{"compound": "Cs4BeAsP", "space_group": "R3m", "method": "MS2", "energy of mixing from Cs4BeP2 and Cs4BeAs2 in the R-3m structure [meV/atom]": 0.299}